Calculated properties

- interstitial F at the coincidence interface of tetragonal MoSi2(110) with N-terminated wurtzite AlN(000-1), one solute atom per 0.71 nm², matched at 4:9 surface cells, rotated by 0.1°, AlN strained by -2.8% and -3.1%: RPBE (remark: the same calculation in r2SCAN missed its lab check; an idealized interface, with no sites tried inside the AlN; a lower, rearranged form isn't counted; a lower, rearranged form on a fracture surface isn't counted; the conductor would break within itself first; the fracture surfaces are metastable; includes a transfer of charge that parted faces wouldn't have) Rice-Wang change in work of separation per solute atom, solute on the AlN fracture surface (negative if embrittling) 0.08 eV
- tetragonal GeO2, (Si_Ge–V_Ge) defect complex, charge -2, spin 1, about C1 symmetry, nucleus: O with 2 Ge at 1.90 to 1.91 Å, with the most spin: HSE06 (remark: the sign means little, as η is near 1) oxygen-17 quadrupole coupling constant (QCC) -13.4 MHz, asymmetry parameter η 0.92
- ScCp3 adsorbed on Al/Sc-terminated Al3Sc(111) precovered with 3.4 C2H5 per nm², 2.03 nm² cell: optB88-vdW//rev-vdW-DF2 (remark: the same calculation in rev-vdW-DF2 missed its lab check on clean surfaces; the layer rearranges into a higher form than its reference, and a lower one may exist) adsorbate binding energy (negative = attractive) -1.14 eV, shift in adsorption energy vs. the clean surface (positive if weaker) 0.37 eV
- amorphous In-Ga mixed oxide with a molar In-to-Ga ratio of 1:1, O atom (neighbours Ga at 1.96 Å (which has 5 O), Ga at 1.99 Å (4 O), In at 2.31 Å (6 O), In at 2.41 Å (7 O); 2.33 Å from the defect) at an O vacancy with one H 3.1 Å away (charge 0; as H on metal; the missing O was bonded to 1 In and 2 Ga; the metals nearest to the vacant site are Ga at 1.9 Å, Ga at 2.2 Å, In at 2.2 Å, Ga at 2.6 Å and Ga at 3.5 Å): HSE06 on r2SCAN geometries (remark: not checked against measurements; a learned potential made the glass; it may ionize in a larger cell; this form is never the stable one in HSE06) ¹⁷O isotropic hfcc -37.2 MHz, ¹⁷O hyperfine tensor eigenvalue closest to zero -27.9 MHz, ¹⁷O hyperfine principal value (intermediate in magnitude) -28.1 MHz, largest-magnitude ¹⁷O A-tensor principal component -55.7 MHz